Simulation summary

* regular O atom near the interface of nitrided SiO2 on the polar faces of 4H-SiC, 0.6 Å into the amorphous SiO2 from interface 2, the C face, (000-1), of 4H-SiC against nitrided SiO2, total charge +1, reaction: H in a bond of the channel → H on the interface's O: HISS + transition-state theory with a kT/h prefactor (remark: one path at one site in one model; not checked against measurements) log10(kf/s⁻¹) with zero-point energy correction at 125 °C -4.1, log10(kf/s⁻¹) with zero-point energy correction at 400 °C 3.1, log10 k_−1 (k_−1 in s⁻¹, reverse step, ZPE-corrected) at 125 °C -16.7, log10 k_−1 (k_−1 in s⁻¹, reverse step, ZPE-corrected) at 400 °C -4.4
* platinum at the coincidence-lattice interface between the (110) face of Mo and the (001) face of TiN, minimum-energy site, areal solute density 1/0.84 nm⁻², commensurate 12:10 surface cells, θ = 26.2°, ε(TiN) = -1.9%, -4.1%: r2SCAN meta-GGA (remark: an idealized interface, with no sites tried inside the TiN) shortest Pt-N distance from the solute 2.18 Å, shortest Pt-Mo distance from the solute 2.63 Å, shortest Pt-Ti distance from the solute 2.78 Å, Pt solute charge from Bader analysis -1.15 e, Voronoi volume VV of solute Pt 16.9 Å³